Calculated properties

We ran r²SCAN on Sc2Pt in P-62m and found that its CIELAB lightness is 68, its CIE 1976 a* coordinate is 5, its CIE 1976 b* coordinate is 1 and its CIELAB chroma C* is 5.
We ran r2SCAN+U shifted to the HSE06 gap on Mg30NiFeO32 in P4/mmm and found that its static refractive index n(0) is 1.73, its ε_∞ is 2.99, its refractive index n (λ = 589 nm) is 1.75, its optical birefringence (λ → ∞) is 0.000, its birefringence Δn at 589 nm is 0.000 and its V_d is 55.
We ran r²SCAN on Ba3Mg4Ge4 in Immm and found that its single-crystal elastic constant C44 is 32.8 GPa, its single-crystal elastic constant C55 is 35.7 GPa and its single-crystal elastic constant C66 is 32.0 GPa.
When Ba8PdAu2N in Cmmm is calculated with r²SCAN, the mean Ba Bader volume is 42.9 Å3, the mean Pd Bader volume is 50.7 Å3, the mean Au Bader volume is 50.1 Å3 and the mean N Bader volume is 22.3 Å3.
When Ta3S4 in P63/m is calculated with r²SCAN, the bulk modulus B is 103 GPa.
We ran r²SCAN on B2 MgPd (remark: elastically unstable) and found that its density is 6.91 g/cc.
When Ag2CdZn3Ga2S8 in P1 is calculated with r²SCAN, the bandgap pressure coefficient α_P is 51.0 meV/GPa, the theoretical band gap volume deformation potential is -3.59 eV, the theoretical volume deformation potential of the minimum direct band gap is -3.59 eV and the bulk modulus B is 70.4 GPa.
When ScHf2Ga2 in P4/mbm is calculated with r²SCAN, the magnetic moment per atom is 0.22 Bohr magnetons per atom.
We ran r²SCAN on Sc2Fe3Ga4 in Fmmm and found that its modulus of rigidity (G) is 46.8 GPa, its Young's modulus of elasticity is 122 GPa, its Poisson's ratio σ is 0.31, its density is 6.43 g/cc, its bulk modulus B is 105 GPa and its Ranganathan–Ostoja-Starzewski anisotropy index is 2.6.
We ran r²SCAN on ZnSnTeO6 in P-31c and found that its electron eff. mass (ab plane) is 0.26 m₀ and its electron effective mass along [001] is 0.29 m₀.
We ran HSE on Pd6GaBi in P4/mmm and found that its theoretical energy band gap is 0.00 eV.
We ran r²SCAN on Ba4Au3Ga in Pmm2 and found that its CIELAB lightness is 74, its CIE 1976 a* coordinate is 0.00, its CIE 1976 b* coordinate is 16 and its CIELAB chroma C* is 16.
We ran r²SCAN on SrPdZn2Si in Imm2 and found that its Pd 4d orbital occupancy per atom is 9.5, its centroid of the occupied Pd 4d PDOS (E_F = 0) is -3.28 eV, its Zn 3d orbital occupancy per atom is 10, its centroid of the occupied Zn 3d PDOS (E_F = 0) is -7.49 eV, its Si 3p orbital occupancy per atom is 3.8 and its centroid of the occupied Si 3p PDOS (E_F = 0) is -2.78 eV.
When CdRuTeO6 in P-31c is calculated with r²SCAN, the electron eff. mass (ab plane) is 0.98 m₀.
We ran r²SCAN on AgAu5Zn6 in Immm and found that its modulus of rigidity (G) is 22.5 GPa, its Young's modulus of elasticity is 63.7 GPa, its Poisson's ratio σ is 0.42, its density is 13.2 g/cc, its bulk modulus B is 128 GPa and its Ranganathan–Ostoja-Starzewski anisotropy index is 11.
When MgCr2O2(PO4)2 in P1 is calculated with r2SCAN+U, the electron effective mass along [001] is 0.22 m₀.